Computed values

## TaNaSiO5 (C2/c)
r2SCAN results
net magnetic moment: 0.00 μB/atom

## Ti10Si3B17 (P-3m1)
r2SCAN results
net magnetic moment: 0.00 μB/atom

## SnZn2GeAs4 (I-4)
r2SCAN results
net magnetic moment: 0.00 μB/atom

## Cd2Zr3O8 (cadmium zirconium oxide) (C2/m)
r2SCAN results
net magnetic moment: 0.00 μB/atom

## intermetallic NbOsIrZn (F-43m)
r2SCAN results
net magnetic moment: 0.00 μB/atom

## NiTe3 (nickel telluride) (Pnnm)
r2SCAN+rVV10 results
net magnetic moment: 0.00 μB/atom

## Mg2Be3Te5 (magnesium beryllium telluride) (P2_1)
r2SCAN+rVV10 results
net magnetic moment: 0.00 μB/atom

## AlLa2O3N (I4mm)
r2SCAN results
net magnetic moment: 0.00 μB/atom

## YPt5Sb (yttrium platinum antimonide) (R-3)
r2SCAN results
net magnetic moment: 0.00 μB/atom

## BaMgSe2 (barium magnesium selenide) (Pnma)
r2SCAN results
net magnetic moment: 0.00 μB/atom

## Mg27Cd8SiTe36 (P-4m2)
HSEsol results
net magnetic moment: 0.00 μB/atom

## AlBe2CN (P6_3/mmc)
r2SCAN results
net magnetic moment: 0.00 μB/atom

## HfNbC2 (hafnium niobium carbide) (P4/nmm)
PBEsol results
net magnetic moment: 0.00 μB/atom

## NiCuSb2 (Pnnm)
r2SCAN results
net magnetic moment: 0.00 μB/atom

## WO3 (tungsten oxide) (I4_1md)
r2SCAN+U results
net magnetic moment: 0.00 μB/atom

## Sr6CuNi4O15 (strontium copper nickel oxide) (C2)
r2SCAN results
net magnetic moment: 0.00 μB/atom

## ScTaW2C4 (scandium tantalum tungsten carbide) (R-3m)
r2SCAN results
net magnetic moment: 0.00 μB/atom

## NaLi2TaSi4O12 (C2)
r2SCAN results
net magnetic moment: 0.00 μB/atom

## BiNi5S4 (bismuth nickel sulfide) (P4/mmm)
r2SCAN+rVV10 results
net magnetic moment: 0.00 μB/atom

## intermetallic Ca3Pd12Ag (Pmmm)
r2SCAN results
net magnetic moment: 0.00 μB/atom

## GaTaF6 (gallium tantalum fluoride) (P1)
r2SCAN results
net magnetic moment: 0.00 μB/atom

## AlLiGe2Se4 (P2_1/c)
r2SCAN+D4 results
net magnetic moment: 0.00 μB/atom

## tetragonal VLaO4
r2SCAN+U results
net magnetic moment: 0.00 μB/atom

## Sc3TiC2 (scandium titanium carbide) (P-3m1)
r2SCAN results
remark: the magnetic order is undecided
net magnetic moment: 0.00 μB/atom

## perovskite ScNdO3
r2SCAN results
remark: 4f moments left out
net magnetic moment: 0.00 μB/atom

## Bi3SCl7 (P3m1)
r2SCAN+D4 results
net magnetic moment: 0.00 μB/atom

## intermetallic Sc3Co4Sn (R-3m)
PBEsol results
remark: the magnetic order is undecided
net magnetic moment: 0.12 μB/atom

## Ti4HfScZn12O7N11 (Pc)
r2SCAN results
net magnetic moment: 0.00 μB/atom

## MnTi2O6 (manganese titanium oxide) (Pbcn)
r2SCAN+U results
remark: the magnetic order is undecided
net magnetic moment: 0.33 μB/atom

## Cd3GeAs2S2 (I-4m2)
r2SCAN results
net magnetic moment: 0.00 μB/atom

## Mn10AlSi9N20 (I-4)
r2SCAN results
net magnetic moment: 0.01 μB/atom

## NaMo2O5 (sodium molybdenum oxide) (C2/m)
r2SCAN results
net magnetic moment: 0.00 μB/atom